First-principles data

DFT (LDA) gives polar orthorhombic ZrO2 (space group 29) with cation-site Er at 6.25% and compensating O vacancies on 1.56% of the O sublattice (no applied stress, random alloy modelled by one Zr30Er2O63 SQS, single-domain, axis convention: 1 the longest axis, 3 parallel to P on the fluorite-referenced branch) (remark: not checked against measurements) a piezoelectric coefficient e33 of -1.61 C/m2, a piezoelectric coefficient e31 of -0.71 C/m2, a piezoelectric coefficient e32 of -1.61 C/m2, a piezoelectric coefficient e15 of -0.08 C/m2 and a piezoelectric coefficient e24 of 0.78 C/m2.
DFT (r2SCAN) predicts that an O atom (bonded to 1 In, 1 Ga and 1 Zn; 3.77 Å from the defect) at an O vacancy (charge +2; the missing O was bonded to 3 In and 1 Ga; nearest metals Ga at 2.1 Å, In at 2.4 Å, In at 2.4 Å, In at 2.6 Å and In at 3.1 Å) in low-density amorphous structure of InGaZnO4 at 5.53 grams per cubic centimetre (remark: such values missed their lab check; a learned potential made the glass) has a nuclear quadrupole coupling constant C_Q of ¹⁷O of 5.54 MHz and an EFG asymmetry parameter η of 0.69.
rev-vdW-DF2 predicts that In-for-Si substitution in a freestanding monolayer of MoSi2N4 (remark: a carrier spreads over the cell; not checked against measurements) has a formation energy when neutral (from solid In and diamond-structure Si) of 4.41 eV.
r2SCAN+rVV10 predicts that a single Ru adatom on monolayer MoSe2 (unreacted with the surface) (remark: this method missed its lab check) has a single-atom adsorption strength relative to the gas-phase atom (higher = more strongly bound) of 2.46 eV.
PBE0-D3(BJ) on r2SCAN+rVV10 geometries predicts that one Ar atom in a-SiO2 (normal density, bond-switching model) (energetically preferred site in one glass model, centered 3.22 Å from the nearest atom of the unperturbed network, closest approach Ar–O at 3.24 Å) (remark: not checked against measurements; the glass is a bond-switching model) has a binding energy of the dissolved species in the host (free gas as zero, negative if bound) of -0.23 eV.
PBEsol on r2SCAN+rVV10 geometries predicts that a freestanding (100)-oriented ZrO2 thin film 8 cation layers thick, cut from the ferroelectric orthorhombic Pca2_1 phase (polar c axis, optimized in-plane lattice constants, as-cut surface areas used, unpassivated) (remark: not checked against measurements) has an E(parent bulk) − E(monoclinic P21/c bulk) of 52.3 meV per cation.
ωB97X-D3(BJ) gives gaseous Ta(OH)4⁻ (singlet, anion of: tetrahydroxotantalum) a central atom–ligand distance d(Ta–O) of 1.982 angstrom, a smallest O–Ta–O valence angle of 90 ° and a maximum O-Ta-O angle of 180 °.
r2SCAN+rVV10 predicts that a surface Si atom (bonded to 3 N, and to Br of the adsorbate; 1.3 Å below the adsorbate-free surface's top heavy atom) beside reacted HfBr4 (split into Br3Hf (on N) and Br (on Si)) on amorphous Si3N4 with 4.3 NH2 and 4.3 NH per nm² (coverage 0.86 per nm²) (remark: one small patch, and a learned potential made the glass; the surface is metastable, as it has a lower form; other products may be lower) has a distance from Si to its nearest bonded N neighbour of 1.71 angstrom, a maximum Si–N bond length of 1.73 angstrom and a surface–adsorbate Si–Br bond length of 2.26 angstrom.
DFT (r2SCAN) predicts that Al-site Sn (Sn_Al) in rhombohedral LAO (space group R-3c, No. 167) (charge state +1) (remark: such values missed their lab check) has a ΔE_B(O 1s) relative to the perfect crystal (initial state, mean of 6 atoms 2.0 Å from the defect centre) of 0.64 eV.
RPBE//r2SCAN+rVV10 predicts that the reaction IrCl2(CO)* → IrCl2(CO)(g) at the added Ir atom (originally bonded to 3 Ir) on Ir(111) with a single adatom (simulation cell with a 1.59 nm² cross-section parallel to the surface) (remark: not checked against measurements; a state may be metastable) has an etch product desorption energy of 2.45 eV.
a collision-limit estimate on PBE0-D3(BJ) predicts that the gas-phase reaction SnCl3(OCH2CF3) → SnCl3 + OCH2CF3 (remark: not checked against measurements) has a log10(k∞,max/s⁻¹) at 200 °C of -11.5, a log10(k∞,max/s⁻¹) at 300 °C of -6.0 and a log10(k∞,max/s⁻¹) at 400 °C of -2.1.
RPBE predicts that a single Mo adatom on Co(0001) with 0.25 ML Au substituted into the top layer (remark: functionals disagree on its spin; the added element's arrangement is assumed) has a d_min(adatom–Co) at the lowest-energy adsorption site of 2.28 angstrom, a vertical distance above the outermost atom of the clean surface, at the minimum-energy site of 1.16 angstrom, a Bader charge in the most favourable adsorption site of 0.52 e and an unsigned Hirshfeld spin moment of the adatom in its ground-state adsorption site of 1.03 Bohr magnetons.
DFT (r2SCAN) predicts that Si-doped t-HfO2 (P42/nmc) at 12.5% of cation sites, with dopants filling successive neighbouring cation planes perpendicular to the polar-phase b axis (no external stress, supercell composition Hf28Si4O64) (remark: not checked against measurements) has a tr(ε_∞)/3 of 4.59.
HSE06 on r2SCAN geometries predicts that zinc-blende SiC (3C, F-43m) with 3.12% N substitution on the Si sublattice (1.5×10²¹ dopants/cm³) (periodic impurity array (q = 0), undoped r2SCAN latt. params., site sym. 3m, w/o SOC) (remark: not checked against measurements) has a host-core-aligned shift of the conduction band minimum (CBM) with doping of 0.132 eV, a conduction-band-edge spectral weight after doping of 91 %, a N-projected weight of the conduction-band edge of 1.7 % and a CBM spin splitting (minority − majority) of -0.040 eV.
ωB97X-D3(BJ) predicts that the complex between the products Rh(CH2CHCH2)2(CH3O) and CH3CHCH2 of the gas-phase Rh(CH2CHCH2)3 + CH3OH protolysis (S = 0) has a d(Rh–C) for the bond broken by the reaction of 2.46 angstrom, a Mayer bond order for the rhodium–carbon bond that undergoes cleavage in the reaction of 0.61, a d(H–O) for the bond broken by the reaction of 2.48 angstrom, a Mayer bond order for the hydrogen–oxygen bond that undergoes cleavage in the reaction of 0.00, a d(Rh–O) for the bond formed by the reaction of 2.08 angstrom and a Mayer bond order of the Rh–O bond formed in the reaction of 0.59.
RPBE on rescaled r2SCAN geometries gives a freestanding NW (wire axis ∥ [100], D = 0.92 nm) of cubic copper (Cu) (space group Fm-3m, No. 225) (21 atoms/cell) an electronic density of states at the Fermi energy, N(E_F) of 0.363 states/(eV atom).